Within RPBE, a 5-atom In cluster on W(110) (unreacted with the surface) (remark: the same calculation in r2SCAN+rVV10 missed its lab check) is found to have an energy of the heaped or upright form less the flat-lying form of 0.68 eV. Within ωB97M-V/C-PCM//B3LYP-D4, the aqueous-phase hydrolysis of the Ga-As linkage by H3O⁺ in the Ga(OH)2(H2O)-AsH2 cluster representing GaAs (1 further explicit water, etchant at 1 mol/L, hydrolysis) (remark: this method missed its lab check; the change with temperature is unreliable; the metal has fewer neighbors than in many solids, so may react far more easily than its film; the metal may hold too few waters; with so few waters the separated reactants lie too high, so the etchant seems too reactive; ωB97M-V's barriers on metals are below measured ones) is found to have a log10 of the pseudo-first-order Eyring rate constant per bond in s⁻¹ at 80 °C and 1 mol/L etchant of 0.1 and a log10 of the pseudo-first-order Eyring rate constant per bond in s⁻¹ at 160 °C and 1 mol/L etchant of 2.6. An O atom (bonded to 2 In and 1 Zn; 3.41 Å from the defect) at an O vacancy holding one H (charge +1; as H on metal; the missing O was bonded to 4 In; nearest metals In at 1.9 Å, In at 2.2 Å, In at 2.5 Å, Zn at 2.9 Å and In at 2.9 Å) in amorphous oxide of In and Zn in the atomic ratio 1:2 was studied in DFT-r2SCAN (remark: not checked against measurements; a learned potential made the glass; without the cell's charged background, about 0.2 eV higher per unit of positive charge; with the core hole its sign may differ), where its O 1s XPS binding energy shift (initial-state approximation) referenced to the mean of all O sites in the defect-free film equals -0.64 eV and its initial-state oxygen 1s core-electron binding energy minus that of the same atom without the defect equals -0.01 eV. the C_Cu defect 3.5 Å beneath the Al-terminated (001) surface of θ-CuAl2 (C moves off-site on relaxation) was studied in BEEF-vdW on rescaled rev-vdW-DF2 geometries (remark: the same calculation in rev-vdW-DF2 missed its lab check on pure metals), where its substitution energy of C for Cu (C referenced to gas-phase CH4 minus 2 H2, Cu to solid Cu) equals 3.54 eV. Within B2GP-PLYP-D3(BJ)//ωB97X-D3(BJ), electron-impact cracking of CClBr2I gas to CClBrI⁺ + Br + 2e⁻ (remark: this method's mean absolute error is over its lab check's limit) is found to have an Eth (thermochemical, 0 K) of 9.88 eV. Within DFT-HSE06, zinc replacing germanium (ZnGe) in alpha-quartz germanium oxide is found to have a PL band width W(300 K) for electron capture by the -1 state of 0.74 eV. Within optB88-vdW//r²SCAN+rVV10, the reaction Zr(NMe2)4 → ZrC8H24N4(H)* (in which the surface's O-H bond parts, with what it took from the surface in brackets; Zr(NMe2)4 = tetrakis(dimethylamido)zirconium) on amorphous HfO2 with 6.7×10¹⁴ OH/cm² (in-plane cell area 1.19 nm²) (remark: r2SCAN+rVV10 missed its lab check on barriers; from a constrained structure, not a true saddle; one patch of a glass that a learned potential made) is found to have a ΔETS (vs. separated reactants) of -2.28 eV. a Ge dangling bond with two Ge back bonds and one O back bond near the Ge(001)/SiO2 interface after F addition (at a depth of 0.6 Å in the Ge from interface 1) was studied in HISS (remark: one site in one model; shallow levels aren't counted; a lower structure may be missing), where its charge state stable for all Fermi levels in the Ge band gap equals 0.00 e. Within PW6B95-D3(BJ)//ωB97X-D3(BJ), the gas-phase insertion pathway from SiHCl3 + SiF2 to SiHF2SiCl3 (remark: the same calculation in ωB97M-V missed its lab check on activation energies) is found to have an enthalpic barrier at 298 K from infinitely separated reactants along the singlet reaction path of 107.7 kJ mol⁻¹. the gas-phase reaction cyclo[CH2CH2CH2CH2CH2] → cyclo[CH2CH2CH2CH2CH] + H was studied in a collision-limit estimate on CCSD(T)//PBE0-D3(BJ) with Lindemann falloff (remark: not checked against measurements), where its log10 of the upper-bound first-order rate constant (s⁻¹) at 300 °C under 100 Pa of N2 equals -18.7. threefold-coordinated Ge atom bonded to two Ge and one O, close to the Al2O3/Ge(001) interface (0.9 Å into the Ge from interface 1, the upper (001) face of Ge against Al2O3, total charge 0, reaction: Ge• + H2 → Ge-H + H) was studied in r²SCAN + transition-state theory with a kT/h prefactor (remark: one path at one site in one model; the released atom ends up bonded, not free; not checked against measurements), where its log₁₀ of the forward reaction rate (s⁻¹) including zero-point energy at 125 °C equals 5.8 and its log₁₀ of the forward reaction rate (s⁻¹) including zero-point energy at 400 °C equals 8.9. Within HSE06 on r²SCAN+rVV10 geometries, Pca2₁ Hf0.5Zr0.5O2 with 6.25% Ce on the cation sites ((001) film, +2% biaxial strain, one Hf15Zr15Ce2O64 SQS, lowest-barrier unconstrained switching path found, 32 f.u.) is found to have a calculated E_gap (at the transition state) of 3.9 eV.